First-principles data

formula & symmetry & system & theory & remark & result & lab value \\
\hline
cubic ordered Mg0.25Zn0.75S & P-43m, no. 215 & -1% biaxial strain in the (111) plane & DFT (PBE) & - & volume per atom 20.6 Å3/atom & - \\
trigonal GdLaO3 & P3m1, no. 156 & -2% biaxial strain in the (0001) plane & DFT (PBE) & - & a-axis lattice constant 3.769 Å; c-axis lattice parameter 6.209 Å; theoretical density 7.481 g/cm³; mean NN distance 2.349 Å; shortest La–X distance (X in the first shell) 2.326 Å; longest La–X distance (X = first-shell neighbor) 2.621 Å & - \\
4H-SiC & - & +3% biaxial strain in the (0001) plane & HSE06@PBE & - & computed minimum direct band gap 4.258 eV & unstrained SiC (cubic, F-43m): smallest direct gap 6.0 eV (300 K) \\
tetragonal LiBPbO4 & I-4, no. 82 & on the lattice of LiBGeO4 & r2SCAN meta-GGA & without LO-TO splitting & maximum zone-center phonon frequency (no LO-TO splitting) 1009 cm-1 & - \\
tetragonal RuW & P4/mmm, no. 123 & - & DFT-LDA & - & electronic DOS in a window of about ±0.2 eV centered on the Fermi energy 0.984 states/eV per atom; mean carrier speed at the Fermi energy 6.060 10⁵ m/s & - \\
HfZrGeSiO8 & I-4 & +2.25% uniaxial strain along [100] & HSE06@PBE & - & computed electronic band gap 5.94 eV & - \\
HfZrTi2N4 & Cccm & - & LAK & doubtful: it includes the strain energy of another functional's geometry & ΔE vs. I-4m2 order -7.413 meV atom⁻¹ & - \\
YScAlN3 & Pm & - & DFT (PBE) & - & direction-averaged hole mass mh (harmonic mean) 0.756 m_e & - \\